YO(NO3) (space group Pcca), T/K = 300 / r2SCAN+rVV10 / a-axis lattice thermal conductivity of a single 100 nm grain: 4.3 W/(m K) / lattice thermal conductivity κ_L of an individual 100 nm crystallite along the b axis: 0.96 W/(m K) / lattice thermal conductivity κ_L of an individual 100 nm crystallite along the c axis: 4.6 W/(m K)
GeO2 (space group I-4m2), T/K = 300 / r2SCAN / a-axis lattice thermal conductivity of a single 100 nm grain: 4.5 W/(m K) / lattice thermal conductivity κ_L of an individual 100 nm crystallite along the b axis: 4.5 W/(m K) / lattice thermal conductivity κ_L of an individual 100 nm crystallite along the c axis: 11 W/(m K)
CaMnP4O12 (space group C2/c), at 300 K / r2SCAN+U / lattice thermal conductivity κ_L of an individual 100 nm crystallite along the b axis: 1.3 W/(m K) / lattice thermal conductivity κ_L of an individual 100 nm crystallite along the c axis: 1.1 W/(m K)
SrB12H12 (space group P31c), T/K = 300 / r2SCAN / a-axis lattice thermal conductivity of a single 100 nm grain: 1.2 W/(m K) / lattice thermal conductivity κ_L of an individual 100 nm crystallite along the b axis: 1.2 W/(m K) / lattice thermal conductivity κ_L of an individual 100 nm crystallite along the c axis: 1.6 W/(m K)
BaMo2O2(P2O7)2 (space group P2_1/c), T/K = 300 / r2SCAN+U / a-axis lattice thermal conductivity of a single 100 nm grain: 1.6 W/(m K) / lattice thermal conductivity κ_L of an individual 100 nm crystallite along the b axis: 1.1 W/(m K) / lattice thermal conductivity κ_L of an individual 100 nm crystallite along the c axis: 1.1 W/(m K)
BaH2SiP4O14 (space group P-1), T/K = 600 / r2SCAN / a-axis lattice thermal conductivity of a single 100 nm grain: 2.5 W/(m K)
K3ScSi2O7 (space group P6_3/mmc), T/K = 300 / r2SCAN / a-axis lattice thermal conductivity of a single 100 nm grain: 2.2 W/(m K) / lattice thermal conductivity κ_L of an individual 100 nm crystallite along the b axis: 2.2 W/(m K) / lattice thermal conductivity κ_L of an individual 100 nm crystallite along the c axis: 2.0 W/(m K)
LuNbO4 (space group C2/m), T/K = 600 / r2SCAN / a-axis lattice thermal conductivity of a single 100 nm grain: 1.5 W/(m K) / lattice thermal conductivity κ_L of an individual 100 nm crystallite along the b axis: 4.3 W/(m K) / lattice thermal conductivity κ_L of an individual 100 nm crystallite along the c axis: 1.6 W/(m K)
TeS (space group P1), at 300 K / r2SCAN+rVV10 / a-axis lattice thermal conductivity of a single 100 nm grain: 1.1 W/(m K) / lattice thermal conductivity κ_L of an individual 100 nm crystallite along the b axis: 0.87 W/(m K) / lattice thermal conductivity κ_L of an individual 100 nm crystallite along the c axis: 1.6 W/(m K)
BiMn2O2(PO4) (space group Pnma), T/K = 300 / r2SCAN+U / a-axis lattice thermal conductivity of a single 100 nm grain: 1.1 W/(m K) / lattice thermal conductivity κ_L of an individual 100 nm crystallite along the b axis: 2.7 W/(m K) / lattice thermal conductivity κ_L of an individual 100 nm crystallite along the c axis: 1.4 W/(m K)
BaGaSnH (space group P3m1), at 600 K / r2SCAN / a-axis lattice thermal conductivity of a single 100 nm grain: 2.9 W/(m K) / lattice thermal conductivity κ_L of an individual 100 nm crystallite along the b axis: 2.9 W/(m K) / lattice thermal conductivity κ_L of an individual 100 nm crystallite along the c axis: 1.8 W/(m K)
AgCuNiF6 (space group P-31c), at 300 K / r2SCAN+U / a-axis lattice thermal conductivity of a single 100 nm grain: 2.8 W/(m K) / lattice thermal conductivity κ_L of an individual 100 nm crystallite along the b axis: 2.8 W/(m K) / lattice thermal conductivity κ_L of an individual 100 nm crystallite along the c axis: 1.4 W/(m K)
RbZn(HSeO3)2Br (space group P2/c), T/K = 300 / r2SCAN / lattice thermal conductivity κ_L of an individual 100 nm crystallite along the b axis: 0.54 W/(m K)
alpha-CdSO4, T/K = 300 / r2SCAN / a-axis lattice thermal conductivity of a single 100 nm grain: 1.5 W/(m K) / lattice thermal conductivity κ_L of an individual 100 nm crystallite along the b axis: 1.4 W/(m K) / lattice thermal conductivity κ_L of an individual 100 nm crystallite along the c axis: 1.3 W/(m K)
α-GaPO4 (space group P3121), at 300 K / r2SCAN / a-axis lattice thermal conductivity of a single 100 nm grain: 2.7 W/(m K) / lattice thermal conductivity κ_L of an individual 100 nm crystallite along the b axis: 2.7 W/(m K) / lattice thermal conductivity κ_L of an individual 100 nm crystallite along the c axis: 4.7 W/(m K)
RbGaCr2O8 (space group C2/m), T/K = 300 / r2SCAN / a-axis lattice thermal conductivity of a single 100 nm grain: 1.2 W/(m K) / lattice thermal conductivity κ_L of an individual 100 nm crystallite along the b axis: 2.1 W/(m K) / lattice thermal conductivity κ_L of an individual 100 nm crystallite along the c axis: 0.62 W/(m K)